compound & symmetry & case & method & remark & defect formation energy [eV] \\
\hline
In₅NAs₄ & I4̄ & neutral Asᵢ center, 30-atom cell, from the pure elements & r²SCAN & - & 3.01 \\
Mg3ZrPt2 & Pmc21 & neutral C interstitial, 24-atom cell, from the pure elements & r2SCAN-L & doubtful: it includes the strain energy of another functional's geometry & 0.84 \\
MgAu₆Ag & P6̄m2 & neutral V_Au center (site 2 of 2), 24-atom cell, from the pure elements & r²SCAN & doubtful & 0.56 \\
In₂AlTe₄ & I4̄2m & neutral Alᵢ center, 28-atom cell, from the pure elements & r²SCAN & - & 1.36 \\
SnGe₅ & Pmm2 & neutral V_Ge center (site 7 of 7), 24-atom cell, Sn-rich & r2SCAN+SOC & doubtful: it includes the strain energy of another functional's geometry & 2.60 \\
Ca3Pt4Ga4 & I-42m & neutral Ca vacancy (site 2 of 2), 33-atom cell, from the pure elements & r²SCAN & - & 2.55 \\
NbW4S8Se2 & Cm & neutral W-on-Se antisite (site 1 of 2), 30-atom cell, from the pure elements & r2SCAN+rVV10 & - & 5.32 \\
YLuGe₂O₇ & C2 & neutral V_O center (site 2 of 4), 33-atom cell, from the pure elements & GGA-PBEsol & - & 3.93 \\
ZrW2O8 & Pmn21 & neutral W-on-Zr antisite, 44-atom cell, from the pure elements & MS-PBEl & doubtful: it includes the strain energy of another functional's geometry & 6.25 \\
Ta₃W₂ & I4/mmm & neutral V_Ta center (8-fold site), 25-atom cell, W-rich & PET-OMat-S (machine-learned potential) & - & 4.93 \\
PdCuGaO₄ & Imma & neutral V_Cu center, 28-atom cell, from the pure elements & GGA-PBEsol & - & 1.44 \\
La₁₀In₃Sb₃ & P6̄2m & neutral Inᵢ center, 32-atom cell, from the pure elements & GGA-PBEsol & - & -1.10 \\
NbVC & C2/m & neutral vanadium-on-niobium antisite, 36-atom cell, from the pure elements & DFT-LDA & doubtful: it includes the strain energy of another functional's geometry & 0.17 \\
rock-salt AgBr & Fm3̄m & neutral V_Ag center, 32-atom cell, Br-rich & AM05 & - & -0.86 \\
Mg₄IrPdIn₂ & P6̄m2 & neutral V_Ir center, 32-atom cell, from the pure elements & HSE & doubtful: it includes the strain energy of another functional's geometry & 1.87 \\
Ti10VSb5 & C2 & neutral Sb vacancy (next to 8 Ti and 2 V), 32-atom cell, from the pure elements & DFT-LDA & doubtful: it includes the strain energy of another functional's geometry & 4.57 \\
Hf2ZrNb2S10 & P3m1 & neutral Li interstitial, 45-atom cell, from the pure elements & r2SCAN+D3(BJ) & - & -2.01 \\
Au₆In₂Sn & C2/m & neutral In_Au center (next to 5 Au, 4 In and 1 Sn), 27-atom cell, from the pure elements & GGA-PBEsol & - & 0.06 \\
W₃Si₅C₈ & Pm & neutral V_C center (site 6 of 8), 64-atom cell, from the pure elements & GGA-PBEsol & - & 2.21 \\
BaPbZr₂O₆ & Cm & neutral Cuᵢ center, 30-atom cell, from the pure elements & HSE & doubtful: it includes the strain energy of another functional's geometry & 2.95 \\
ScIr₂In & P4/mmm & neutral V_In center, 32-atom cell, from the pure elements & r2SCAN+SOC & - & 3.45 \\
Zr₃TaWC₅ & Cm & neutral V_Zr center (site 2 of 3), 30-atom cell, from the pure elements & vdW-DF-C09 & doubtful: it includes the strain energy of another functional's geometry & 9.29 \\
IrZnIn2 & P63/mmc & neutral Ne interstitial, 32-atom cell, from the pure elements & r²SCAN & - & 2.44 \\
La₂AsSe & I4₁/amd & neutral V_La center, 32-atom cell, from the pure elements & SevenNet-l3i5 (machine-learned potential) & - & 2.72 \\